DFT results

When Ca2IrPd3Sn4 in P-4m2 is calculated with r2SCAN meta-GGA, the Ir 5d electron count per atom (filled states) is 8.2, the centroid of the occupied Ir 5d PDOS (EF = 0) is -2.62 eV, the Pd 4d electron count per atom (filled states) is 9.4, the centroid of the occupied Pd 4d PDOS (EF = 0) is -3.49 eV, the Sn 5s electron count per atom (filled states) is 1.5 and the centroid of the occupied Sn 5s PDOS (EF = 0) is -7.80 eV.
We ran r2SCAN meta-GGA on YMg4Cu in Pmma and found that its Y 4d electron count per atom (filled states) is 2.6, its centroid of the occupied Y 4d PDOS (EF = 0) is -1.26 eV, its Cu 3d electron count per atom (filled states) is 9.8 and its centroid of the occupied Cu 3d PDOS (EF = 0) is -3.34 eV.
When Mg6RhGa2 in P-62m is calculated with r2SCAN meta-GGA, the L* (CIELAB colour) is 87, the CIELAB a* is 3, the CIELAB b* is 3 and the CIE 1976 a,b chroma is 4.
We ran r2SCAN meta-GGA on HfMn2Ga5 in I4/mmm and found that its dNN(Mn–Ga) is 2.58 Å and its dNN(Hf–Ga) is 2.79 Å.
When Mo5Mn in Cmmm is calculated with r2SCAN meta-GGA, the real part ε1 of the complex permittivity for 633 nm light is -6.1 and the imaginary part of the dielectric function at 633 nm is 32.
We ran r2SCAN meta-GGA on Sc5Ir3 in C2/m and found that its Sc 3d electron count per atom (filled states) is 1.8, its centroid of the occupied Sc 3d PDOS (EF = 0) is -2.39 eV, its Ir 5d electron count per atom (filled states) is 8.2 and its centroid of the occupied Ir 5d PDOS (EF = 0) is -2.89 eV.
When La6MgTe8 in Fm-3m is calculated with r2SCAN+rVV10, the B0 is 52 GPa.
We ran r2SCAN meta-GGA on LiMgPdSb in F-43m and found that its Fermi-level density of states is 0.097 per eV per atom.